Computed values

According to r2SCAN, hexagonal La2Ni8AlGa in P-6m2 (shear strain of +6.75% between the [1-100] and [0001] directions) has a density of states within about 0.4 eV of the Fermi level of 0.641 states/eV per atom.
At the PBEsol level, orthorhombic Sn2GeSi7 in Imm2 (remark: without LO-TO splitting) shows a highest zone-center phonon of 467 cm⁻¹.